Computed values

Task: estimate the BEEF-vdW + harmonic transition-state theory on rescaled rev-vdW-DF2 geometries and vibrations result for outward oxygen transport at the TiSi2(111) surface (C54 phase, Si termination) (axes a < b < c, 1.5 O atoms/nm², from its most stable site 2.15 to 4.3 Å deep to that up to 2.15 Å deep) (remark: not checked against measurements; the clean surface is partly reconstructed).
Answer: log10 of the rate constant in s⁻¹ (200 °C) 8.0, log10 of the rate constant in s⁻¹ (300 °C) 8.9 and log10 of the rate constant in s⁻¹ (400 °C) 9.5

Task: estimate the B3LYP-D4/C-PCM with no outer waters result for [Ni(C5H5N)(H2O)5]²⁺ in aqueous solution (octahedral, triplet, ligand bound by 1 ring N; ligand, in any protonation state: pyridine).
Answer: bond length from Ni to the ligand's ring N 2.059 Å, shortest bond length from Ni to water 2.100 Å and longest bond length from Ni to water 2.110 Å

Q: What does rev-vdW-DF2 give for the reaction CH2C(O)O* → CHC(O)O* + H* on Rh(111) (remark: not checked against measurements)?
A: The reaction energy (each species adsorbed separately) is 0.26 eV.

Q: What does detailed balance with unit sticking on r2SCAN+rVV10//rev-vdW-DF2 give for surface-bound AlCl on aluminum-terminated Al3Ti(110) (remark: the same calculation in rev-vdW-DF2 missed its lab check on binding energies)?
A: The log10 of the desorption rate constant in s⁻¹ (200 °C) is -10.5, the log10 of the desorption rate constant in s⁻¹ (300 °C) is -6.0 and the log10 of the desorption rate constant in s⁻¹ (400 °C) is -2.8.

Q: What does r2SCAN+rVV10//rev-vdW-DF2 give for the reaction Pt(MeCp)(CH3)3* → Pt(MeCp)(CH2)(CH3)2* + H* on Pt(111) (remark: the same calculation in rev-vdW-DF2 missed its lab check)?
A: The activation barrier from the adsorbed reactant is 0.99 eV and the energy of the transition state relative to the gas-phase reactant is -0.88 eV.

Q: What does r2SCAN+rVV10 give for a regular In-O bond near the interface of amorphous SiO2 on amorphous InGaZnO4 (model 2) (0.4 Å into the amorphous SiO2 from interface 1, total charge 0, reaction: In-O + H2O → In-OH + H-O) (remark: one path at one site in one model; the bonds that change differ from those named; an end point may not be fully relaxed; the path dips below its end; not checked against measurements)?
A: The energy of the final state relative to the neutral site alone and H2O in the gas is 1.35 eV.

Task: estimate the r2SCAN+rVV10 result for a free-standing TiO2(101) thin film (rutile, P42/mnm, 6 cation layers) (pristine surface) (remark: this method missed its lab check).
Answer: change from the bulk in the spacing between cation layers 1 and 2 (counted from the surface, mean of both faces) -5.3 %, change from the bulk in the spacing between cation layers 2 and 3 (counted from the surface, mean of both faces) 3.3 % and change from the bulk in the spacing between cation layers 3 and 4 (counted from the surface, mean of both faces) -2.4 %

Q: What does r2SCAN give for the 14 non-hydroxyl O atoms (those within 4 Å of the defect) at interstitial H (charge +1; as a hydroxyl; nearest metals Ga at 2.3 Å, Zn at 2.5 Å, Zn at 2.6 Å, Ga at 2.6 Å and Zn at 2.8 Å) in InGaZnO4 (amorphous, quench rate = 270 K/ps) (remark: not checked against measurements; a learned potential made the glass; includes a lasting rearrangement of the glass; without the cell's charged background, about 0.2 eV higher per unit of positive charge)?
A: The mean initial-state O 1s binding-energy shift (relative to the same atoms without the defect) is 0.09 eV.

Q: What does rev-vdW-DF2 give for Ir(CO)2 adsorbed on the Ir (111) facet?
A: The net Bader charge on the adsorbate is 0.11 e, the work function change on adsorption (one adsorbate per 1.03 nm²) is 0.03 eV and the highest harmonic wavenumber of the adsorbate is 2027 cm-1.

Task: estimate the rev-vdW-DF2 result for the reaction NH3* + F* → NH2* + HF* on Al/Co-terminated CoAl(110) (remark: this method missed its lab check; a lower minimum lies just before the saddle).
Answer: activation barrier from the separately adsorbed reactants 1.09 eV

Task: estimate the r2SCAN+rVV10 result for the reaction AlCl3(g) → AlCl2* + Cl* (dissociative adsorption) at two neighbouring top atoms (bare C and bare C) on otherwise H-covered 4H-SiC(000-1) (0.98 nm² cell).
Answer: zero-point correction to the adsorption energy before reaction 0.05 eV

Q: What does transition-state theory on r2SCAN+rVV10 give for Mo(CO)6 adsorbed on a full inhibitor layer of acetic acid (bound by AcOH + OH* → C2H3O2* + H2O; 3.4 per nm²) on a-SiO2 (4.1 OH/nm²) (lateral cell area 1.45 nm², under 10 Pa of gas) (remark: not checked against measurements; one patch of a glass that a learned potential made; the slab has a lower form; with estimated vibrations)?
A: The log10 of the equilibrium fractional coverage by the intact molecule, ignoring reactions (250 °C) is -6.6.